Simulation summary

Compound	Symmetry	System	Method	Result
Nb2HfCaB8	Immm, no. 71	-	HSEsol	computed bandgap 0.0 eV
indium(II) oxide (InO)	I4/mmm, no. 139	-	MACE-MPA-0+D3(BJ) (machine-learned potential)	ΔEf -1.4 eV/atom
ordered Cs1.5Na0.5Mo0.5W0.5O4	P3m1, no. 156	(0001) biaxial strain, ε = -1%	HSE06	computed lowest direct bandgap 6.238 eV
Al6As5Sb	P-4m2, no. 115	-	r2SCANh	computed bandgap 1.9 eV
HgBaAsH	P4/nmm, no. 129	(001) biaxial strain, ε = -0.5%	LDA	electronic DOS in a window of about ±0.2 eV centered on the Fermi energy 0.130 states/eV per atom; elastic strain energy 0.239 meV atom⁻¹; average in-plane stress (tensile positive) -0.304 GPa
PtNb	Amm2, no. 38	-	r2SCAN	first-shell Nb bond distance (max.) 3.062 Å
Cr4NbHf	F-43m, no. 216	-	PBEsol	V/N 14 Å³/atom
PdTe2Se3	Pm, no. 6	-	PET-OMAD-S (machine-learned potential)	bulk modulus B0 38 GPa